loss of one H atom from a ligand of adsorbed Ir(acac)2 yielding Ir(CH₃C(O)CHC(CH₂)O)(acac)* and H* on Ir(100), acac: acetylacetonate
functional: harmonic transition-state theory on rev-vdW-DF2
remark: this method missed its lab check on barriers; the barrier may be far too high, as the path may not begin at the reactant's lowest pose
base-10 logarithm of the forward reaction rate constant in s⁻¹ at 200 °C: 2.3
base-10 logarithm of the forward reaction rate constant in s⁻¹ at 300 °C: 3.9
base-10 logarithm of the forward reaction rate constant in s⁻¹ at 400 °C: 5.0
log10 of the site-normalized backward rate constant in s⁻¹ at unit coverages, 300 °C: -2.2

SiH₄* → SiH₃* + H* on acac-precovered Mo(110) (2.3 acac/nm²), 1.75 nm² cell, acac: acetylacetonate
functional: harmonic transition-state theory on optB88-vdW//rev-vdW-DF2
remark: the same calculation in rev-vdW-DF2 missed its lab check on clean surfaces' barriers; an adsorbed state may be short-lived; it may split as it lands; the layer has a lower arrangement that the search missed; no saddle, as the path falls straight to the products
base-10 logarithm of the forward reaction rate constant in s⁻¹ at 200 °C: 12.5
base-10 logarithm of the forward reaction rate constant in s⁻¹ at 300 °C: 12.6
base-10 logarithm of the forward reaction rate constant in s⁻¹ at 400 °C: 12.7

dissociation of adsorbed HF into F* and H* on Rh(111) at a F precoverage of 11.9 nm⁻², simulation cell of 1.01 nm² in the surface plane
functional: harmonic transition-state theory on optB88-vdW//rev-vdW-DF2
remark: the same calculation in rev-vdW-DF2 missed its lab check on clean surfaces' barriers; an adsorbed state may be short-lived; the barrier may be too high, as the path starts above the reactants' lowest state; a lower path, on which other bonds change too, may exist; only an estimate, as no saddle converged
base-10 logarithm of the forward reaction rate constant in s⁻¹ at 200 °C: -13.4
base-10 logarithm of the forward reaction rate constant in s⁻¹ at 300 °C: -8.7
base-10 logarithm of the forward reaction rate constant in s⁻¹ at 400 °C: -5.4

reaction Ru(CH2CHCH2)2(cod)* → Ru(CH2CHCH2)2* + cod* on Ru(0001) precovered with 1.9 CH2CHCH2 per nm², 1.59 nm² cell, cod: 1,5-cyclooctadiene
functional: harmonic transition-state theory on optB88-vdW//rev-vdW-DF2
remark: the same calculation in rev-vdW-DF2 missed its lab check on clean surfaces' barriers; DFT didn't follow the whole path; the saddle is mainly another motion than the bond's breaking; may be too fast, as any rise to the separated fragments isn't counted
base-10 logarithm of the forward reaction rate constant in s⁻¹ at 200 °C: -7.0
base-10 logarithm of the forward reaction rate constant in s⁻¹ at 300 °C: -3.2
base-10 logarithm of the forward reaction rate constant in s⁻¹ at 400 °C: -0.5
log10 of the probability of reaction per impinging gas molecule at 300 °C, provided the layer does not block it: -8.5